Simulation summary

DD-PBE0 on HSE06 geometries predicts that a nearest-neighbor Si_Ga–O_P pair in gallium phosphide (charge -1, spin 1/2, about C1 symmetry, nucleus: P with 4 Ga at 2.35 to 2.57 Å, 5.22 Å from the atom with the most spin) (remark: this charge is never the stable one; the isotropic part lacks core polarization) has a ³¹P isotropic hyperfine interaction a_iso of 294 MHz and an anisotropic part of the ³¹P hyperfine tensor, (A∥ − a_iso)/2 of 9.05 MHz.

HSE06 gives a Ga_P center in indium phosphide (charge 0, spin 1, about C3v symmetry, nucleus: P with 4 In at 2.56 to 2.57 Å, 4.18 Å from the atom with the most spin, mean of 6 alike) (remark: the ground state is unsure; the isotropic part lacks core polarization) a ³¹P isotropic hyperfine interaction a_iso of 35.3 MHz and an anisotropic part of the ³¹P hyperfine tensor, (A∥ − a_iso)/2 of 12.3 MHz.